formula; symmetry; theory; remark; total magnetic moment per atom [μB per atom]
orthorhombic barium copper cobalt nitride (Ba₂CuCoN₂); Pbcm; r²SCAN; -; 0.00
trigonal NiBTe₃; P3̄; r2SCAN+rVV10; -; 0.00
monoclinic copper zinc oxide (Cu₃Zn₂O₅); C2; r²SCAN; -; 0.00
CoSi2Bi; Immm; r2SCAN+rVV10; -; 0.00
orthorhombic Mn-Fe-Ir compound MnFeIr; Imm2; r²SCAN; -; 0.11
tetragonal Fe-Ni-Pt compound Fe₄Ni₂Pt; P4/mmm; r²SCAN; -; 1.93
HoRh3B2; P6/mmm; r²SCAN; 4f moments left out; 0.00
beta-tin monosulfide; -; r2SCAN+rVV10; -; 0.00
rhombohedral tantalum zinc nitride (Ta₂Zn₄N); R3̄m; r²SCAN; -; 0.00
MnSi2Bi; C2/m; r2SCAN+rVV10; -; 0.00
monoclinic Sc-Mn-Ni-Ga compound Sc₆Mn₃Ni₇Ga₂; C2/m; r²SCAN; the magnetic order is undecided; 0.00
rhombohedral hafnium molybdenum carbide (HfMoC₂); R3m; r²SCAN; -; 0.00